DFT results

Fe in place of Al at the 180° domain wall on (11-20) in wurtzite AlN, the armchair inversion boundary, charge 0, one defect per 107 Å² of wall; r2SCAN+rVV10 (remark: not checked against measurements); defect binding energy at the domain wall, where positive values favour binding 0.006 eV; absolute value of the defect energy difference between the two domains 0.000 eV
N impurity replacing O at the 180° DW on (100) in the polar o-phase (Pca2_1) of Hf0.5Zr0.5O2, with the tetragonal pattern reversed and the polar layers in register, cations ordered in planes that alternate along c, charge -1, defect at (0.25, 0.25, 0.25) of the non-polar parent's cell, 4-fold O site, one defect per 51 Å² of wall; LDA on r2SCAN+rVV10 geometries (remark: not checked against measurements; a lower state, in which the wall leaves or distant rows reverse, isn't counted; uncorrected for its images' field, which can attract the wall); defect binding energy at the domain wall, where positive values favour binding -0.016 eV
Y impurity replacing Hf at the 180° DW on (010) in the polar o-phase (Pca2_1) of Hf0.5Zr0.5O2, with the tetragonal pattern reversed and the polar layers in register, which is locally Pbca, cations ordered in planes that alternate along c, at +1% biaxial strain across the polar axis, charge -1, defect at (0, 0, 0) of the non-polar parent's cell, one defect per 53 Å² of wall; r2SCAN on r2SCAN+rVV10 geometries (remark: not checked against measurements; uncorrected for its images' field, which can attract the wall); defect binding energy at the domain wall, where positive values favour binding 0.054 eV; absolute value of the defect energy difference between the two domains 0.000 eV
V_Pb at a (100) 180° domain wall in tetragonal PbTiO3, SrTiO3-clamped a and b axes, net charge -2 on the defect, crystal coordinates (0, 0, 0) in the non-polar parent cell, defect density on the wall 1 per 65 Å²; LDA on r2SCAN+rVV10 geometries (remark: not checked against measurements; uncorrected for its images' field, which can attract the wall); defect binding energy at the domain wall, where positive values favour binding 0.198 eV; absolute value of the defect energy difference between the two domains 0.000 eV
O-site vacancy at the (110)-plane 180° domain wall in Pca2₁ orthorhombic HfO2, with the tetragonal pattern reversed and the polar layers in register, charge +2, defect at (0.25, 0.75, 0.25) of the non-polar parent's cell, 3-fold O site, one defect per 73 Å² of wall; r2SCAN+rVV10 (remark: not checked against measurements; uncorrected for its images' field, which can attract the wall); defect binding energy at the domain wall, where positive values favour binding 0.933 eV; absolute value of the defect energy difference between the two domains 0.001 eV
F impurity replacing O at the 180° DW on (100) in the polar o-phase (Pca2_1) of Hf0.5Zr0.5O2, with the tetragonal pattern reversed and the polar layers in register, cations ordered in planes that alternate along c, charge +1, defect at (0.25, 0.75, 0.25) of the non-polar parent's cell, 3-fold O site, one defect per 51 Å² of wall; HSE06 on r2SCAN+rVV10 geometries (remark: not checked against measurements; uncorrected for its images' field, which can attract the wall); defect binding energy at the domain wall, where positive values favour binding 0.320 eV; absolute value of the defect energy difference between the two domains 0.006 eV
polar orthorhombic Pca2₁ Hf0.5Zr0.5O2 with Al on an Hf site paired with a vacant O site at the 180° domain wall on (010), tetragonal pattern maintained, in-register polar layers, cation planes alternating along the c axis, defect charge +1, sites (0, 0, 0) and (-0.25, -0.25, 0.25) in nonpolar parent coordinates, O site with CN = 3, DW area per defect 53 Å²; HSE06 on r2SCAN+rVV10 geometries (remark: not checked against measurements; the wall slides freely from some places; uncorrected for its images' field, which can attract the wall); defect binding energy at the domain wall, where positive values favour binding 1.110 eV
F_O at the 90° head-to-tail (101) DW in tetragonal PbTiO3, net defect charge +1, site x = 0.5, y = 0, z = 0.5 in the nonpolar parent's cell, 89 Å² of domain boundary per defect; HSE06 on r2SCAN+rVV10 geometries (remark: not checked against measurements; the periodic cell distorts the wall's potential step; uncorrected for its images' field, which can attract the wall); defect binding energy at the domain wall, where positive values favour binding 0.086 eV; absolute value of the defect energy difference between the two domains 0.002 eV
polar orthorhombic Pca2₁ ZrO2 with La on an Zr site paired with a vacant O site at the 180° domain wall on (010), Pbca-type DW (tetragonal-mode reversal, no polar-layer shift), charge state +1, complex at (0, 0, 0) and (-0.25, -0.25, -0.25) of the nonpolar parent, 3-coordinate O site, 54 Å² of DW per complex; r2SCAN on r2SCAN+rVV10 geometries (remark: not checked against measurements; the defect changes its form as the wall passes; a layer can be half reversed, so the wall's places are only nominal; uncorrected for its images' field, which can attract the wall); defect binding energy at the domain wall, where positive values favour binding -0.019 eV
hafnium substituted for niobium at the 180° domain wall on the (11-20) plane of LiNbO3 (space group R3c), Y-type domain wall, defect charge -1, position (0, 0, 0) referred to the paraelectric parent's rhombohedral cell, one defect per 82 Å² in the wall plane; r2SCAN+rVV10 (remark: not checked against measurements; uncorrected for its images' field, which can attract the wall); defect binding energy at the domain wall, where positive values favour binding 0.092 eV; absolute value of the defect energy difference between the two domains 0.001 eV
Sc_Al–V_N pair at the 180° domain wall lying in the (21-30) plane of wurtzite AlN, kinked IDB*, kink spacing 2½ cells, migrating by kink motion, charge state +1, defect at fractional coordinates (0.333, 0.667, 0) and (-0.333, 0.333, 0) of the nonpolar parent cell, one defect per 82 Å² of wall; r2SCAN+rVV10 (remark: not checked against measurements; uncorrected for its images' field, which can attract the wall); defect binding energy at the domain wall, where positive values favour binding 0.326 eV; absolute value of the defect energy difference between the two domains 0.000 eV
O vacancy at the 180° domain wall on (10-10) in wurtzite ZnO, zigzag inversion domain wall IDB*, defect charge +2, one defect in every 101 Å² of wall plane; r2SCAN on r2SCAN+rVV10 geometries (remark: not checked against measurements; uncorrected for its images' field, which can attract the wall); defect binding energy at the domain wall, where positive values favour binding 0.262 eV; absolute value of the defect energy difference between the two domains 0.000 eV
proton bound to O at the 180° domain wall on (100) in tetragonal PbTiO3, SrTiO3-clamped a and b axes, net charge +1 on the defect, crystal coordinates (0.5, 0, 0.5) in the non-polar parent cell, defect density on the wall 1 per 65 Å²; LDA on r2SCAN+rVV10 geometries (remark: not checked against measurements; uncorrected for its images' field, which can attract the wall); defect binding energy at the domain wall, where positive values favour binding 0.256 eV; absolute value of the defect energy difference between the two domains 0.002 eV
Gd in place of Hf at the 180° domain wall on (010) in polar orthorhombic (Pca21) Hf0.5Zr0.5O2, with the tetragonal pattern reversed and the polar layers in register, which is locally Pbca, cations ordered in planes that alternate along c, charge -1, defect at (0, 0, 0) of the non-polar parent's cell, one defect per 53 Å² of wall; HSE06 on r2SCAN+rVV10 geometries (remark: not checked against measurements; uncorrected for its images' field, which can attract the wall); defect binding energy at the domain wall, where positive values favour binding 0.057 eV; absolute value of the defect energy difference between the two domains 0.000 eV
Zr in place of Hf at the 180° domain wall on (010) in polar orthorhombic (Pca21) Hf0.5Zr0.5O2, with the tetragonal pattern kept and the polar layers in register, cations ordered in planes that alternate along c, at -2% biaxial strain across the polar axis, charge 0, defect at (0, 0, 0) of the non-polar parent's cell, one defect per 53 Å² of wall; r2SCAN+rVV10 (remark: not checked against measurements); defect binding energy at the domain wall, where positive values favour binding 0.076 eV; absolute value of the defect energy difference between the two domains 0.000 eV
La impurity replacing Hf at the 180° DW on (010) in the polar o-phase (Pca2_1) of HfO2, Pbca-type wall (tetragonal X2⁻ mode changes sign, polar layers in register), net charge -1, defect at fractional position (0, 0, 0) of the nonpolar parent, wall area 53 Å² per defect; r2SCAN on r2SCAN+rVV10 geometries (remark: not checked against measurements; uncorrected for its images' field, which can attract the wall); defect binding energy at the domain wall, where positive values favour binding 0.082 eV; absolute value of the defect energy difference between the two domains 0.001 eV
B on the Ga site at the 180° domain boundary on the (21-30) plane in wurtzite GaN, IDB* wall with one kink per 2.5 unit cells, moving by kink propagation, q = 0, wall area per defect 87 Å²; PBEsol on r2SCAN+rVV10 geometries (remark: not checked against measurements); defect binding energy at the domain wall, where positive values favour binding 0.249 eV; absolute value of the defect energy difference between the two domains 0.000 eV
Gd in place of Hf at the 180° domain wall on (010) in polar orthorhombic (Pca21) HfO2, with the tetragonal pattern reversed and the polar layers in register, which is locally Pbca, charge -1, defect at (0, 0, 0) of the non-polar parent's cell, one defect per 53 Å² of wall; LDA on r2SCAN+rVV10 geometries (remark: not checked against measurements; uncorrected for its images' field, which can attract the wall); defect binding energy at the domain wall, where positive values favour binding 0.045 eV; absolute value of the defect energy difference between the two domains 0.000 eV
Sc in place of Ga paired with Sc in place of Ga at the 180° domain wall on (10-10) in wurtzite GaN, the zigzag inversion boundary IDB*, charge 0, defect at (0.333, 0.667, 0) and (-0.667, -0.333, 0) of the non-polar parent's cell, one defect per 99 Å² of wall; r2SCAN+rVV10 (remark: not checked against measurements); defect binding energy at the domain wall, where positive values favour binding 0.117 eV; absolute value of the defect energy difference between the two domains 0.000 eV
N in place of O at the 180° domain wall on (010) in polar orthorhombic (Pca21) HfO2, with the tetragonal pattern kept and the polar layers in register, at -1% biaxial strain across the polar axis, charge -1, defect at (0.25, 0.75, 0.25) of the non-polar parent's cell, 3-fold O site, one defect per 53 Å² of wall; PBEsol on r2SCAN+rVV10 geometries (remark: not checked against measurements; the wall slides freely from some places; the wall is held partway through a step, so it depends on the defects' spacing; uncorrected for its images' field, which can attract the wall); defect binding energy at the domain wall, where positive values favour binding 0.293 eV
a vacancy of N at the 180° domain wall on (10-10) in wurtzite AlN, the zigzag inversion boundary IDB*, at +2% biaxial strain across the polar axis, charge +1, one defect per 93 Å² of wall; LDA on r2SCAN+rVV10 geometries (remark: not checked against measurements; uncorrected for its images' field, which can attract the wall); defect binding energy at the domain wall, where positive values favour binding 0.175 eV; absolute value of the defect energy difference between the two domains 0.000 eV
Si on the Al site at the 180° domain boundary on the (21-30) plane in wurtzite AlN, inversion domain boundary (IDB*) stepping via migration of its kinks, kink spacing 2½ cells, +2% biaxial strain normal to the polar axis, q = +1, 82 Å² of wall per defect; LDA on r2SCAN+rVV10 geometries (remark: not checked against measurements; uncorrected for its images' field, which can attract the wall); defect binding energy at the domain wall, where positive values favour binding 0.080 eV; absolute value of the defect energy difference between the two domains 0.001 eV
O in place of N at the 180° domain wall on (10-10) in wurtzite AlN, the zigzag inversion boundary IDB*, charge +1, one defect per 93 Å² of wall; HSE06 on r2SCAN+rVV10 geometries (remark: not checked against measurements; uncorrected for its images' field, which can attract the wall); defect binding energy at the domain wall, where positive values favour binding 0.139 eV; absolute value of the defect energy difference between the two domains 0.000 eV
Hf impurity replacing Zr at the 180° DW on (100) in the polar o-phase (Pca2_1) of ZrO2, with the tetragonal pattern reversed and the polar layers in register, charge 0, defect at (0, 0, 0) of the non-polar parent's cell, one defect per 51 Å² of wall; r2SCAN on r2SCAN+rVV10 geometries (remark: not checked against measurements); defect binding energy at the domain wall, where positive values favour binding 0.004 eV; absolute value of the defect energy difference between the two domains 0.000 eV
polar orthorhombic Pca2₁ HfO2 with Al on an Hf site paired with a vacant O site at the 180° domain wall on (100), no sign change of the tetragonal order parameter at the wall, polar sheets in register, charge +1 defect at (x, y, z) = (0, 0, 0) and (0.25, -0.25, -0.25) of the nonpolar parent cell, 3-fold O site, one such defect every 51 Å² of wall; r2SCAN on r2SCAN+rVV10 geometries (remark: not checked against measurements; the wall slides freely from some places; the fixed cell favours places midway through a step; the wall is held partway through a step, so it depends on the defects' spacing; uncorrected for its images' field, which can attract the wall); defect binding energy at the domain wall, where positive values favour binding 0.273 eV
N in place of O at the 180° domain wall on (010) in polar orthorhombic (Pca21) ZrO2, with the tetragonal pattern reversed and the polar layers in register, which is locally Pbca, charge -1, defect at (0.25, 0.25, 0.25) of the non-polar parent's cell, 4-fold O site, one defect per 54 Å² of wall; LDA on r2SCAN+rVV10 geometries (remark: not checked against measurements; uncorrected for its images' field, which can attract the wall); defect binding energy at the domain wall, where positive values favour binding 0.008 eV; absolute value of the defect energy difference between the two domains 0.000 eV
Hf in place of Ga at the 180° domain wall on (10-10) in wurtzite GaN, the zigzag inversion boundary IDB*, charge +1, one defect per 99 Å² of wall; PBEsol on r2SCAN+rVV10 geometries (remark: not checked against measurements; uncorrected for its images' field, which can attract the wall); defect binding energy at the domain wall, where positive values favour binding 0.082 eV; absolute value of the defect energy difference between the two domains 0.000 eV
F in place of O at the 180° domain wall on (010) in polar orthorhombic (Pca21) HfO2, with the tetragonal pattern kept and the polar layers in register, charge +1, defect at (0.25, 0.25, 0.25) of the non-polar parent's cell, 4-fold O site, one defect per 53 Å² of wall; LDA on r2SCAN+rVV10 geometries (remark: not checked against measurements; uncorrected for its images' field, which can attract the wall); defect binding energy at the domain wall, where positive values favour binding 0.504 eV; absolute value of the defect energy difference between the two domains 0.001 eV
Ga on the Zn site at the 180° domain boundary on the (10-10) plane in wurtzite ZnO, zigzag inversion domain wall IDB*, defect charge +1, one defect in every 101 Å² of wall plane; r2SCAN on r2SCAN+rVV10 geometries (remark: not checked against measurements; uncorrected for its images' field, which can attract the wall); defect binding energy at the domain wall, where positive values favour binding 0.089 eV; absolute value of the defect energy difference between the two domains 0.000 eV
Ge on the Al site at the 180° domain boundary on the (11-20) plane in wurtzite AlN, armchair IDB, q = +1, 107 Å² of boundary per defect; r2SCAN on r2SCAN+rVV10 geometries (remark: not checked against measurements; uncorrected for its images' field, which can attract the wall); defect binding energy at the domain wall, where positive values favour binding -0.012 eV; absolute value of the defect energy difference between the two domains 0.000 eV
paired Sc_Al and O_N substituents at the 180° DW on (21-30) in wz-AlN, kinked IDB*, kink spacing 2½ cells, migrating by kink motion, charge state +1, defect at fractional coordinates (0.333, 0.667, 0) and (0.333, 0.667, 0.5) of the nonpolar parent cell, one defect per 82 Å² of wall; r2SCAN on r2SCAN+rVV10 geometries (remark: not checked against measurements; uncorrected for its images' field, which can attract the wall); defect binding energy at the domain wall, where positive values favour binding 0.139 eV; absolute value of the defect energy difference between the two domains 0.295 eV
Y on the Al site at the 180° domain boundary on the (21-30) plane in wurtzite AlN, inversion domain boundary (IDB*) stepping via migration of its kinks, kink spacing 2½ cells, +4% biaxial strain normal to the polar axis, q = 0, 83 Å² of wall per defect; LDA on r2SCAN+rVV10 geometries (remark: not checked against measurements); defect binding energy at the domain wall, where positive values favour binding 0.198 eV; absolute value of the defect energy difference between the two domains 0.001 eV